Calculated properties

compound  space group  method  reflectivity at 450 nm [%]  reflectivity at 550 nm [%]  reflectivity at 633 nm [%]  reflectivity at 650 nm [%]
Ti5Si2Bi  I4/mcm, tetragonal  r2SCAN  43  48  48  48
Ba2Ir2In3  C2/m, monoclinic  r2SCAN  46  44  48  49
CaYIr2Al  Imm2, orthorhombic  r2SCAN  42  45  51  51
BaTaTeO6  P-31c, trigonal  r2SCAN  21  18  13  13
YSiB  P-6m2, hexagonal  r2SCAN  51  55  52  53
CaPdSn4  Cmmm  r2SCAN  58  68  69  70
SrIrGa2  Pmmn, orthorhombic  r2SCAN  40  50  50  51
Pd2Pt8Zn  C2/m, monoclinic  r2SCAN  68  73  75  75
La2YMg5  I4/mmm, tetragonal  r2SCAN  59  62  59  60
SrAu3Si2  C2/m, monoclinic  r2SCAN  50  52  57  58
CaRh2IrGa4  R-3m, rhombohedral  r2SCAN  44  53  53  52
Ni12GaAs3  P4/mmm, tetragonal  r2SCAN  55  67  71  71
Sc2ZrAlO  P4/mmm, tetragonal  r2SCAN  53  56  58  56
Pd2AgSi4  R-3m, rhombohedral  r2SCAN  49  54  59  60
ZrTiAuIn  P4mm  r2SCAN  43  49  49  49
Rh3AuAl4  P4/mmm  r2SCAN  47  51  58  60
Y2Pd2Cu3  C2/m, monoclinic  r2SCAN  49  51  62  63
WAlGe  F222, orthorhombic  r2SCAN  47  49  51  51
Ba2Ir3ZnSn4  P-4m2, tetragonal  r2SCAN  41  61  62  60
La4ScAg  P4/mmm, tetragonal  r2SCAN  61  64  64  64
Li3Ag4Zn2  P-3m1, trigonal  r2SCAN  88  91  92  92
PtZnAl  Cmcm, orthorhombic  r2SCAN  46  42  56  61
Sn3Sb  P4/mmm  r²SCAN+rVV10  88  89  89  89
W3CrB3  Cmcm, orthorhombic  r2SCAN  50  53  60  62
Hf2PdSi2  P4/mbm  r2SCAN  46  46  50  51
MgIrGa4  C2/m, monoclinic  r2SCAN  61  57  58  59
Sr3Pt4Ga4  Immm, orthorhombic  r2SCAN  49  58  58  57
AuGa  Cmcm, orthorhombic  r2SCAN  61  59  56  55
VWCr2  Fm-3m, cubic  r2SCAN  57  60  57  57
Ba2MgAu4Al3  P-4m2, tetragonal  r2SCAN  63  66  64  65
LaIn5  Immm  r2SCAN  73  76  76  76
W3Ir5  Cmmm  r2SCAN  59  62  64  64